Simulation summary

With PET-OMat-S (machine-learned potential), we obtain for Zr$_2$W$_3$TiC$_6$ (space group P4mm, #99) an average volume per atom of 11.2 Å^3/atom.
With vdW-DF3-opt1, we obtain for C$_{13}$H$_6$F$_4$O$_4$Te (space group P2$_1$2$_1$2$_1$, #19) an average volume per atom of 10.9 Å^3/atom.
Calculations on Ti$_2$NbMn$_3$ (space group P4/mmm, #123) (-2.25% uniaxial strain along [001]) with SCAN yield an average volume per atom of 13.2 Å^3/atom.
With DFT-LDA, we obtain for Mn2Fe3Al4 (space group P-3m1) (at 12 GPa) an average volume per atom of 10.7 Å^3/atom.